DFT results

Crystal	System	Functional	Remark	Conversion energy ΔE$_{conv}$ [eV]
clean monoclinic ZrO$_{2}$($\bar{1}$11) surface	reaction Zr* + 2 In(CH3)3(g) → [2 In in Zr's place, with 2 CH3 adsorbed]* + Zr(CH3)4(g) at a top Zr atom (originally bonded to 6 O), 1.33 nm² slab cell	ωB97M-V//r²SCAN+rVV10	not checked against measurements; a state may be metastable	2.90
bare CoO(100)	reaction Co* + MoF6(g) → [1 Mo in Co's place, with 4 F adsorbed]* + CoF2(g) at a top Co atom (originally bonded to 5 O), 1.42 nm² cell	rev-vdW-DF2//r²SCAN+rVV10	not checked against measurements; its electronic state is in doubt; the new atom lies far from the old one's site	-0.87